With MACE-MPA-0 (machine-learned potential), we obtain for Ti2N2Se in P-3m1 a shear modulus (VRH average) of 49.81 GPa, a VRH Young's modulus of 133.3 GPa, a c11 of 202.9 GPa, a c12 of 113.5 GPa, a c13 of 89.52 GPa and a c33 of 244.7 GPa.